First-principles data

r2SCAN predicts that an O atom (bonded to 2 In and 1 Ga; to 2 In and 2 Ga without the defect; 3.96 Å from the defect) at an O vacancy holding two H (charge +2; as one H on metal and a hydroxyl; the missing O was bonded to 1 In, 1 Ga and 1 Zn; nearest metals Ga at 1.6 Å, Zn at 2.0 Å, Zn at 3.0 Å, In at 3.0 Å and In at 3.6 Å) in amorphous InGaZnO4 with a low mass density of 5.24 g cm⁻³ (remark: not checked against measurements; a learned potential made the glass; without the cell's charged background, about 0.2 eV higher per unit of positive charge; with the core hole its sign may differ) has an initial-state O 1s core-level shift (CLS) from the mean O binding energy in the defect-free film of 0.10 eV and a defect-induced initial-state shift in the O 1s binding energy of the same atom of -0.10 eV. LDA predicts that wurtzite GaN with Gd on 8.33% of the cation sites ((0001) film at +2% biaxial strain, one quasi-random Ga44Gd4N48 cell) (remark: the same calculation in r2SCAN+rVV10 missed its lab check) has a high-frequency dielectric constant perpendicular to the c axis of 6.15 and an extraordinary component of the high-frequency dielectric tensor, E ∥ c of 6.17. r²SCAN + SOC + Boltzmann transport with a constant mean free path gives LaOs4As12 (lanthanum osmium arsenide) in No. 204 (cell and coordinates from the r²SCAN meta-GGA) (remark: the same calculation in r2SCAN missed its lab check) a 295 K Hall concentration (unsigned, from the mean Hall coefficient) of 0.417 ×10²² cm⁻³ and a Hall mobility at 295 K divided by the mean free path in nm of 4.21 cm²/(V s). ωB97M-V//ωB97X-D3(BJ) predicts that gas-phase negative ion formation via e⁻ + IrOCl3 → IrOCl2⁻ + Cl (remark: not checked against measurements) has a thermodynamic threshold (T = 0 K) of -0.89 eV. transition-state theory on r²SCAN+rVV10 gives pentakis(dimethylamido)tantalum adsorbed on a full inhibitor layer of bis(dimethylamino)dimethylsilane (bound by SiMe2(NMe2)2 → SiC6H17N2* + ½ H2; 1.9 per nm²) on clean (0001) surface of ruthenium (supercell area of 1.57 nm²) (remark: not checked against measurements; with estimated vibrations) a decadic logarithm of the molecular desorption rate constant in s⁻¹ at 150 °C of 12.3. B2GP-PLYP-D3(BJ)//ωB97X-D3(BJ) predicts that the ionizing electron–FeH2(CO) collision yielding a rearranged FeH2 cation, neutral CO and 2 free electrons in the gas phase (remark: not checked against measurements; a ground state's spin is unsure) has a thermodynamic threshold (T = 0 K) of 7.85 eV. transition-state theory on rev-vdW-DF2//r²SCAN+rVV10 predicts that the reaction O-H* + AlMe3 → O-AlMe2* + CH4 (AlMe3 = trimethylaluminium) at a full inhibitor layer of acetic acid (bound by AcOH + OH* → C2H3O2* + H2O; 3.4 per nm²) on non-crystalline SiO2 with 4.1 surface OH groups per square nanometer (1.45 nm² supercell, gas pressure 10 Pa) (remark: not checked against measurements; one patch of a glass that a learned potential made; the slab has a lower form; with estimated vibrations) has a log10(net TOF / s⁻¹) at 150 °C, without competing reactions of -1.2, a log10(net TOF / s⁻¹) at 250 °C, without competing reactions of -1.2 and a log10(net TOF / s⁻¹) at 350 °C, without competing reactions of -1.3. ωB97M-V/C-PCM//B3LYP-D4 predicts that the transformation of HF plus Al(OH)2(SbH2)(H2O) into AlF(OH)2(H2O) plus SbH3 under aqueous conditions (1 M undissociated species in pure water, implicit solvent only) (remark: checked against only a few measurements) has a Gibbs free energy change for the reaction at 25 °C of -139.2 kJ mol⁻¹. LAK on r²SCAN geometries gives a Zn atom (bonded to 4 O; 3.81 Å from the defect) at interstitial H (charge -1; as a hydroxyl; nearest metals Zn at 2.5 Å, In at 2.5 Å, Zn at 2.6 Å, Zn at 2.6 Å and In at 2.7 Å) in non-crystalline In–Ga–Zn oxide with [In]:[Ga]:[Zn] = 1:1:4 (remark: such values missed their lab check; a learned potential made the glass; it may ionize in a larger cell; metals trap two of the electrons, and in HSE06 such forms are almost never as stable as charge +1; includes a lasting rearrangement of the glass) a nuclear quadrupole coupling constant C_Q of ⁶⁷Zn of -25.4 MHz. PBEsol predicts that HfO2 (polar orthorhombic Pca2₁) doped with Sm on 6.25% of the cation sublattice and charge-balanced by vacancies on 1.56% of O sites (stress-free, Hf30Sm2O63 SQS supercell, one configuration) (remark: not checked against measurements) has an a-axis lattice parameter of 5.250 Å, a b lattice parameter of 5.038 Å and a c-axis lattice parameter of 5.077 Å. r²SCAN on HSE06 geometries predicts that interstitial Cu in α-Al2O3 in R-3c (charge 0, spin 1/2, about C1 symmetry, nucleus: O with 4 Al at 1.87 to 2.00 Å, 1.89 Å from the atom with the most spin) (remark: this charge is never the stable one) has a ¹⁷O quadrupole coupling constant of 2.72 MHz and a spin-up minus spin-down electron count in the atom's Voronoi cell of 0.015 electrons. HISS predicts that a C vacancy near the SiO2-covered polar faces of 4H-SiC (5.8 Å into 4H-SiC from interface 2 (C face, (000-1), 4H-SiC/SiO2), site bonded to 4 Si) (remark: one site in one model; the same calculation in HSE06 missed its lab check) has a U_eff (q = +1) of 0.10 eV, a U_eff (q = 0) of 1.16 eV and a U_eff (q = -1) of -0.13 eV.